According to r²SCAN-D4/SMD//B3LYP-D4, the aqueous cleavage of the Si-O bond of Si(OH)2-O in the ring Si(OH)2O(SiH2O)4 (a cluster model of SiO2) by two HF (associative mechanism, 3 additional explicit waters, preformed etchant complex at 1 mol/L) (remark: this method missed its lab check) has an activation free energy at 25 °C (largest rise from the reactants or any earlier minimum) of 44.2 kJ/mol and a lg(k/s⁻¹) per bond from Eyring theory at 25 °C and c(preassociated etchant) = 1 mol/L of 5.1. According to binary-encounter-Bethe (BEB) theory on Hartree-Fock orbitals with an ωB97M-V threshold, gaseous ZrH(vinyl)3 (name: hydridotrivinylzirconium) (remark: not checked against measurements) has a ⟨σ_ion v⟩ for Maxwellian electrons at kT_e = 2 eV of 7e-16 m³/s, a ⟨σ_ion v⟩ for Maxwellian electrons at kT_e = 3 eV of 5.2e-15 m³/s, a ⟨σ_ion v⟩ for Maxwellian electrons at kT_e = 5 eV of 3.1e-14 m³/s and a ⟨σ_ion v⟩ for Maxwellian electrons at kT_e = 10 eV of 1.5e-13 m³/s. At the PBEsol on HSE06 geometries level, copper replacing magnesium in magnesium monoxide (charge 0, spin 1/2, about D4h symmetry, nucleus: Mg with 6 O at 2.06 to 2.11 Å, 4.22 Å from the atom with the most spin, mean of 4 alike) shows a CQ(²⁵Mg) of -1.71 MHz and a Voronoi spin population of the atom of 0.002 electrons. According to ωB97M-V/SMD//B3LYP-D4, the aqueous cleavage of the In-N bond of In(OH)2(H2O)-NHIn(OH)2(H2O) (a cluster model of InN) by acid hydrolysis with H3O⁺ (3 further explicit waters, etchant at 1 mol/L, hydrolysis) (remark: this method missed its lab check; includes the metal's uptake of water; the metal may hold too few waters; forms with a further bridge, which can be much lower, were left out) has an electronic energy of the transition state relative to the separated reactants (In-N breaks and H transfer) of -72.0 kJ/mol. According to transition-state theory on ωB97M-V//r²SCAN+rVV10, the etch step (*O)2SiF2 + F(g) → (*O)SiF3 + *O• (F• breaking the Si-O back bond, from the Si side; once the site has reacted with 1 HF) on α-cristobalite SiO₂(101) with an F coverage of 4.9 nm⁻² (in-plane supercell area: 1.63 nm2) (remark: r2SCAN+rVV10 missed its lab check on barriers; a barrierless path may exist; semilocal DFT tends to lower or remove radicals' barriers) has a log10 of the rate constant (s⁻¹) from the adsorbed state at 25 °C of 9.5. According to DD-PBE0 on HSE06 geometries, Cl on O's site next to a vacancy of O in monoclinic ZrO2 in P21/c (charge 0, spin 1/2, on the O site with 3 Zr at a mean 2.09 Å and the O site with 3 Zr at a mean 2.09 Å, about C1 symmetry, nucleus: Zr with 6 O at 2.03 to 2.32 Å and 1 Cl at 2.47 Å, 4.59 Å from the atom with the most spin) has a Voronoi spin population of the atom of 0.007 electrons. At the PBEsol on r²SCAN geometries level, K migration by the vacancy mechanism in IrO2 in P42/mnm (on Ir's site, paired with a vacancy of Ir) (remark: not checked against measurements; a structure wasn't relaxed in its final electronic state; the host rearranges differently round the pair and the lone vacancy) shows an Eb(solute–vacancy), with Eb > 0 for attraction of 0.72 eV. According to ωB97M-V//r²SCAN+rVV10, the reaction Ga(C2H5)2* → GaH(C2H5)* + C2H4(g) (β-hydride elimination; the group's β H atom goes to the Ga atom that bore the alkyl) at the two atoms of one dimer (Ge-Ga(C2H5)2 and Ge-H) on H-terminated Ge(001)-(2×1) except at the reaction site (2.56 nm² simulation cell) (remark: not checked against measurements) has a reaction energy to the separated products of 1.47 eV, a reaction energy to the adsorbed products, before desorption of 0.88 eV and a desorption energy of the volatile product of 0.60 eV.